Calculated properties

Calculations on gallium(I) tetrachloroaluminate (Pnna) with the Bethe-Salpeter equation (on r²SCAN's bands) yield a first bright exciton's total oscillator strength of 4.39 per nm³, an exciton singlet–triplet splitting of 1057.0 meV, an oscillator strength f of the lowest-energy bright exciton, maximized over light polarization of 13.2 per nm³, a BSE-calculated electron–hole binding energy of the lowest-lying spin-singlet exciton of 1.060 eV, a splitting between the lowest singlet and the lowest bright exciton of 18 meV and an E(first non-dark singlet) − E(S_1) of 18 meV. Calculations on Nb1 Rb3 S4 (Pnma) with the Bethe-Salpeter equation (on r²SCAN's bands) yield a first bright exciton's total oscillator strength of 0.28 per nm³, an exciton singlet–triplet splitting of 229.6 meV, an oscillator strength f of the lowest-energy bright exciton, maximized over light polarization of 0.9 per nm³, a BSE-calculated electron–hole binding energy of the lowest-lying spin-singlet exciton of 1.380 eV, a splitting between the lowest singlet and the lowest bright exciton of 286 meV and an E(first non-dark singlet) − E(S_1) of 286 meV. Calculations on germanium dioxide (P4₁2₁2) with the Bethe-Salpeter equation (on r²SCAN's bands) yield a first bright exciton's total oscillator strength of 2.44 per nm³, an exciton singlet–triplet splitting of 272.8 meV, an oscillator strength f of the lowest-energy bright exciton, maximized over light polarization of 3.7 per nm³, a BSE-calculated electron–hole binding energy of the lowest-lying spin-singlet exciton of 0.762 eV, a splitting between the lowest singlet and the lowest bright exciton of 470 meV and an E(first non-dark singlet) − E(S_1) of 470 meV. With the Bethe-Salpeter equation (on r²SCAN's bands), we obtain for Br7 Se1 Ta3 (P3m1) a first bright exciton's total oscillator strength of 0.15 per nm³, an exciton singlet–triplet splitting of 408.1 meV, a BSE-calculated electron–hole binding energy of the lowest-lying spin-singlet exciton of 0.573 eV and a splitting between the lowest singlet and the lowest bright exciton of 0.000 meV. With the Bethe-Salpeter equation (on r²SCAN's bands), we obtain for beta-SeO2 (Pmc21) a first bright exciton's total oscillator strength of 3.61 per nm³, an exciton singlet–triplet splitting of 481.8 meV, a BSE-calculated electron–hole binding energy of the lowest-lying spin-singlet exciton of 1.246 eV and a splitting between the lowest singlet and the lowest bright exciton of 0.000 meV. With the Bethe-Salpeter equation (on r²SCAN's bands), we obtain for Ca4 F5 N1 (Immm) a first bright exciton's total oscillator strength of 0.62 per nm³, an exciton singlet–triplet splitting of 50.2 meV, an oscillator strength f of the lowest-energy bright exciton, maximized over light polarization of 1.9 per nm³, a BSE-calculated electron–hole binding energy of the lowest-lying spin-singlet exciton of 0.868 eV, a splitting between the lowest singlet and the lowest bright exciton of 19 meV and an E(first non-dark singlet) − E(S_1) of 19 meV. Calculations on Ba5 Br1 O15 Re3 (P6₃cm) with the Bethe-Salpeter equation (on r²SCAN's bands) yield a first bright exciton's total oscillator strength of 0.27 per nm³, an exciton singlet–triplet splitting of 1133.8 meV, an oscillator strength f of the lowest-energy bright exciton, maximized over light polarization of 0.4 per nm³, a BSE-calculated electron–hole binding energy of the lowest-lying spin-singlet exciton of 1.509 eV, a splitting between the lowest singlet and the lowest bright exciton of 258 meV and an E(first non-dark singlet) − E(S_1) of 197 meV. With the Bethe-Salpeter equation (on r²SCAN's bands), we obtain for B4 F3 H1 O5 (Pc) a first bright exciton's total oscillator strength of 0.65 per nm³, an exciton singlet–triplet splitting of 387.4 meV, an oscillator strength f of the lowest-energy bright exciton, maximized over light polarization of 1.9 per nm³, a BSE-calculated electron–hole binding energy of the lowest-lying spin-singlet exciton of 1.838 eV, a splitting between the lowest singlet and the lowest bright exciton of 62 meV and an E(first non-dark singlet) − E(S_1) of 0.000 meV.